First-principles data

interstitial O near the interface of orthorhombic Hf0.5Zr0.5O2(100) on amorphous Al2O3, 0.6 Å into the orthorhombic Hf0.5Zr0.5O2 from interface 1, bonded to 1 Al + 1 Hf + 1 O + 1 Zr at charge +2, bonded to 1 Al + 1 Hf + 1 Zr at charge -2; r2SCAN (remark: one site in one model; the defect moves or rebonds away from this site; the same calculation in HSE06 missed its lab check); ε(+2/0) above the valence band of orthorhombic-phase Hf0.5Zr0.5O2: 0.51 eV; ε(0/-2) above the valence band of orthorhombic-phase Hf0.5Zr0.5O2: 1.59 eV